First-principles data

Within harmonic transition-state theory on RPBE//rev-vdW-DF2, surface decomposition of SiH3CH3* to SiH2CH3* + H* on the Si termination of TiSi2(111) in the C54 phase (remark: only an estimate, as no saddle converged) is found to have a log10 of the reverse rate coefficient in s⁻¹ per surface site at 300 °C, for unit coverages of the reacting species of 9.1 and a log10 of the fraction of gas-phase collisions with the surface that lead to reaction at 300 °C of -6.4.
Within harmonic transition-state theory on rev-vdW-DF2, the reaction H2O* → OH* + H* on Ru(0001) precovered with 11.8 O per nm² (1.02 nm² cell) (remark: this method missed its lab check on clean surfaces' barriers) is found to have a log10 of the reverse rate coefficient in s⁻¹ per surface site at 300 °C, for unit coverages of the reacting species of 9.5 and a log10 of the unblocked reaction probability per gas-surface encounter at 300 °C (no blocking by the layer) of -5.6.
Within harmonic transition-state theory on optB88-vdW//rev-vdW-DF2, SiH4(ads) → SiH3(ads) + H(ads) on Mo(110) at a Cl precoverage of 5.3 nm⁻² (A = 1.12 nm²) (remark: the same calculation in rev-vdW-DF2 missed its lab check on clean surfaces' barriers; the layer rearranges into a higher form than its reference, and a lower one may exist) is found to have a log10 of the reverse rate coefficient in s⁻¹ per surface site at 300 °C, for unit coverages of the reacting species of 8.1 and a log10 of the unblocked reaction probability per gas-surface encounter at 300 °C (no blocking by the layer) of 0.0.
the reaction Mo(CH3C(CH2)(CH3)N)((CH3)3CN)(N(CH3)2)2* → Mo((CH3)3CN)(N(CH3)2)2* + CH3C(CH2)(CH3)N* on Si-terminated tetragonal MoSi2(112) was studied in harmonic transition-state theory on RPBE//rev-vdW-DF2 (remark: the surface itself rearranges; the barrier may be far too high, as the path may not begin at the reactant's lowest pose), where its log10 of the reverse rate coefficient in s⁻¹ per surface site at 300 °C, for unit coverages of the reacting species equals -19.3.
Si2* → 2 Si* on Rh(211) was studied in harmonic transition-state theory on rev-vdW-DF2 (remark: this method missed its lab check on barriers; the barrier may be too low, as DFT didn't follow the whole path), where its log10 of the reverse rate coefficient in s⁻¹ per surface site at 300 °C, for unit coverages of the reacting species equals 5.9.